Calculated properties

Compound & Symmetry & Case & Method & Remark & Calculated band gap E_g [eV] & measured \\
\hline
monoclinic Ge3SiO8 & C2/m & - & DFT-LDA & - & 2.0 & - \\
InAlPSb & Pmm2 & +2.4% uniaxial strain along [001], other dimensions held & PBEsol+D3(BJ) & - & 0.3 & - \\
hexagonal MgGa2SiO6 & P-6m2 & P = 1.5 GPa & HSE03 & - & 1.7 & - \\
rhombohedral Ge2BiSbS5 & R3m & +1.6% [0001] uniaxial strain, lateral dimensions fixed & DFT-LDA & - & 0.0 & - \\
GeSc2Se2Te2 & R3m & - & PBE+D3(BJ) & - & 0.0 & - \\
trigonal In8Te2Se3S3 & P3m1 & under uniaxial strain of +1.6% in the [1-100] direction & optB88-vdW & doubtful: the gap is so narrow that the bands may be crossed or inverted & 0.0 & - \\
hexagonal Ge3Sb4 & P63/m & - & DFT-LDA & - & 0.0 & - \\
gallium(III) nitride & - & lattice parameters set to AlN values & B3LYP & - & 4.1 & unstrained GaN (2H, P63mc): band gap 3.39 eV (300 K) \\
GeBrI & - & 2D slab & HSE06@PBE & - & 3.1 & - \\
rock-salt SnTe & Fm-3m & - & HSE06 hybrid DFT & - & 0.2 & band gap 0.3 eV (rock-salt, 0 K, direct) \\
KBiO2 & R-3m & at 15 GPa & WC & - & 0.9 & - \\
C49 zirconium disilicide & - & +1% biaxial strain in (001), no Poisson relaxation & DFT (PBEsol) & - & 0.0 & unstrained ZrSi2 (Cmcm): band gap 0 eV (metallic, no gap) \\